DFT results

## orthorhombic Be5Si3 [Cmcm], wavelength: 633, thickness: 10
r2SCAN, from the optical spectrum results
intraband plasma frequency: 3.23 eV

## cubic Au3NbTe4 [P-43m], temperature: 900, bands: hse06, carriers: electrons, doping: 19
AMSET without the carriers' screening of phonons (r2SCAN's bands fitted to HSE06's, with spin-orbit coupling) results
AMSET electron drift mobility at T = 900 K: 6 cm² V⁻¹ s⁻¹
μe (AMSET, 900 K, second-best axis): 6 cm² V⁻¹ s⁻¹
polar optical phonon (POP) fraction of intrinsic electron scattering at 900 K: 86 %
electron POP scattering rate at 900 K (undoped crystal): 97.3 per ps
AMSET-calculated mobility at 900 K for an electron concentration of 10¹⁹ cm⁻³: 4 cm² V⁻¹ s⁻¹
electrical conductivity σ calculated with AMSET for 10¹⁹ cm⁻³ electron doping at 900 K: 7 S/cm

## triclinic LiMoO2 [P-1]
DFT-HSE06 results
calculated smallest direct gap: 1.95 eV
ρ: 6.17 g/cm³
E_hull (compound itself excluded from the hull): -20 meV per atom

## monoclinic GeTeO4 [P21/m]
DFT-HSE06 results
calculated band gap: 4.75 eV

## AcTaO4 [P21/c]
DFT-r2SCAN results
ρ: 9.34 g/cm³
E_hull (compound itself excluded from the hull): 33 meV per atom
cohesive energy (E_coh): 7.31 eV/atom

## RhTa13O34 [P-1]
r2SCAN+rVV10 results
calculated band gap: 1.64 eV

## (211) cubic La3In5O12 surface [Ia-3d]
DFT-r2SCAN results
remark: may be polar
specific surface energy: 1.33 J m⁻²

## triclinic InGaAl5Sb6As [P1]
DFT-r2SCAN results
B0: 56 GPa